Simulation summary

β-indium monoselenide, neutral missing indium atom, 32-atom supercell, Se-rich conditions
functional: DFT (LDA)
remark: doubtful: it includes the strain energy of another functional's geometry
E_form: 1.54 eV

FrKCl2 in #166, neutral potassium interstitial, pure-element reservoirs, 28-atom supercell
functional: PET-MAD-S 1.6 (machine-learned potential)
E_form: 0.90 eV

TiNbCo4Al2 in #115, neutral antisite aluminum on the titanium sublattice, pure-element reservoirs, 32-atom supercell
functional: DFT (PBEsol)
E_form: -0.17 eV

Y6Ge2Se3S in #2, neutral missing selenium atom (site 2 of 2), pure-element reservoirs, 36-atom supercell
functional: DFT (PBEsol)
E_form: 4.23 eV

Ca2Pt4ZnSn3 in P-4m2, neutral Ca vacancy, 30-atom cell, from the pure elements
functional: hybrid DFT (HSE06)
remark: doubtful: it includes the strain energy of another functional's geometry
E_form: 3.13 eV

Ti12NiAl3 in #123, neutral missing titanium atom (site 4 of 5), pure-element reservoirs, 32-atom supercell
functional: DFT (r2SCAN)
E_form: 1.70 eV

Mo2NiAl9 in #1, neutral missing aluminum atom (site 4 of 5), pure-element reservoirs, 36-atom supercell
functional: DFT (r2SCAN)
E_form: 1.82 eV

Ba4SbS2 in #11, neutral antisite antimony on the sulfur sublattice, pure-element reservoirs, 28-atom supercell
functional: DFT (r2SCAN)
E_form: 1.84 eV

YAg9Bi2 in #2, neutral missing silver atom (site 3 of 3), pure-element reservoirs, 36-atom supercell
functional: hybrid DFT (HSE06)
remark: doubtful: it includes the strain energy of another functional's geometry
E_form: 0.49 eV

Ga4AlN2As3 in R3m, neutral N vacancy (next to 4 Ga), 30-atom cell, from the pure elements
functional: vdW-DF2
remark: doubtful: it includes the strain energy of another functional's geometry
E_form: 0.19 eV

La3CdAlS7 in #173, neutral lithium interstitial, pure-element reservoirs, 24-atom supercell
functional: DFT (PBEsol)
E_form: 0.07 eV

Hf8Ga2C3N3 in P-3m1, neutral Ga-on-C antisite (site 1 of 2), 48-atom cell, from the pure elements
functional: vdW-DF3-opt2
remark: doubtful: it includes the strain energy of another functional's geometry
E_form: 4.54 eV

PdCuZn2 in #123, neutral antisite copper on the zinc sublattice, pure-element reservoirs, 32-atom supercell
functional: r2SCAN+rVV10
E_form: 0.32 eV

Sr2MgRh4Ge3 in P-4m2, neutral Ge vacancy (5-fold site), 30-atom cell, from the pure elements
functional: DFT (r2SCAN)
E_form: 3.28 eV

BaOsFeO6 in #149, neutral fluorine interstitial, pure-element reservoirs, 27-atom supercell
functional: r2SCAN+rVV10
remark: doubtful: it includes the strain energy of another functional's geometry
E_form: -1.97 eV

MgZrAuAg in #216, neutral antisite zirconium on the magnesium sublattice, pure-element reservoirs, 32-atom supercell
functional: MACE-MPA-0 (machine-learned potential)
E_form: 0.92 eV

LaBi2O4I in P4/mmm, neutral Xe interstitial, 32-atom cell, from the pure elements
functional: hybrid DFT (HSE06)
remark: doubtful: it includes the strain energy of another functional's geometry
E_form: 6.00 eV

GaB4P4Sb in #82, neutral antisite antimony on the phosphorus sublattice, pure-element reservoirs, 30-atom supercell
functional: SevenNet-l3i5 (machine-learned potential)
E_form: 2.05 eV

Cs2PdH2 in Pnnm, neutral H vacancy, 30-atom cell, from the pure elements
functional: DFT (PBEsol)
E_form: 1.44 eV

A-type promethium oxide, neutral missing promethium atom, 30-atom supercell, Pm-rich conditions
functional: DFT (r2SCAN)
E_form: 13.76 eV

Hf4ZrC2N3 in #107, neutral missing zirconium atom, pure-element reservoirs, 50-atom supercell
functional: hybrid DFT (HSE06)
remark: doubtful: it includes the strain energy of another functional's geometry
E_form: 6.78 eV

Ca3Mg7In4 in #2, neutral hydrogen interstitial, pure-element reservoirs, 28-atom supercell
functional: hybrid DFT (HSE06)
remark: doubtful: it includes the strain energy of another functional's geometry
E_form: 0.19 eV

La2Cu3ZnAl4 in #115, neutral missing aluminum atom (site 3 of 3), pure-element reservoirs, 30-atom supercell
functional: PET-MAD-S 1.6 (machine-learned potential)
E_form: 1.55 eV

InGa3S4 in #160, neutral missing sulfur atom (site 1 of 4), pure-element reservoirs, 32-atom supercell
functional: PBEsol+D3
remark: doubtful: it includes the strain energy of another functional's geometry
E_form: 3.48 eV